Computed values

Crystal & Space group & System & Method & Result \\
\hline
monoclinic ordered Sb$_{2}$S$_{0.5}$Te$_{2.5}$ & Cm, #8 & - & HSE06+D3 & lattice parameter a 20.66 Å; b 4.196 Å; length of lattice vector c 7.263 Å; mass per unit volume 6.152 g/cm^3; avg. NN distance r$_{NN}$ 2.863 Å; β (conventional cell) 97.29 ° \\
tetragonal Cu$_{2}$Hf & I4/mmm, #139 & - & r²SCAN & lattice parameter a 3.255 Å; length of lattice vector c 8.371 Å; mass per unit volume 11.44 g/cm^3; avg. NN distance r$_{NN}$ 2.628 Å; separation of the closest pair of atoms 2.595 Å \\
orthorhombic Zr$_{6}$HfSc & Amm2, #38 & vanadium substitutional on Hf, substituted fraction x = 1/4 & r²SCAN & lattice parameter a 5.102 Å; b 6.478 Å; length of lattice vector c 11.18 Å; ⟨d⟩ from the doped site to its 12 NNs 3.143 Å; relative change in volume per atom -1.336 % \\
tetragonal W$_{5}$Ta$_{2}$Ti & I4/mmm, #139 & - & r²SCAN & lattice parameter a 6.387 Å; length of lattice vector c 6.398 Å \\
triclinic MoZr$_{2}$HfC$_{4}$ & P$\bar{1}$, #2 & F$_{\mathrm{C}}$ defect (next to 2 Hf, 1 Mo and 3 Zr), substituted fraction x = 1/16 & r²SCAN & lattice parameter a 3.268 Å; b 5.632 Å; length of lattice vector c 5.635 Å; ⟨d⟩ from the doped site to its 6 NNs 2.473 Å; relative change in volume per atom 1.166 % \\
tetragonal HfO$_{2}$ (hafnium oxide) & P4$_{2}$/nmc, #137 & - & HSE06 & lattice parameter a 3.576 Å; length of lattice vector c 5.185 Å \\
ThSi2-type YSi2 & I41/amd & Ga substituting for Si, 1 in 36 & r²SCAN & lattice parameter a 3.993 Å; length of lattice vector c 14.47 Å; ⟨d⟩ from the doped site to its 3 NNs 2.388 Å; relative change in volume per atom 0.196 % \\
Hf4C2AsTe & P-6m2 & P substituting for C, 1 in 8 & r²SCAN & lattice parameter a 3.516 Å; length of lattice vector c 12.74 Å; ⟨d⟩ from the doped site to its 6 NNs 2.505 Å; relative change in volume per atom 2.413 % \\
Fe7B3 & P63mc & S substituting for B, 1 in 12 & PBEsol & lattice parameter a 7.012 Å; length of lattice vector c 4.314 Å; ⟨d⟩ from the doped site to its 6 NNs 2.113 Å; relative change in volume per atom 1.866 % \\
SrCa2YSe4 & P2/m & - & r²SCAN & lattice parameter a 7.284 Å; b 4.195 Å; length of lattice vector c 7.326 Å \\
monoclinic Al$_{4}$W & Cm, #8 & Ga$_{\mathrm{Al}}$ defect (site 4 of 7), substituted fraction x = 1/24 & r²SCAN & lattice parameter a 5.242 Å; b 17.70 Å; length of lattice vector c 5.205 Å; ⟨d⟩ from the doped site to its 10 NNs 2.779 Å; relative change in volume per atom 0.133 % \\
monoclinic WTa$_{5}$CN$_{5}$ & Pm, #6 & - & r²SCAN & lattice parameter a 5.225 Å; b 2.898 Å; length of lattice vector c 9.010 Å \\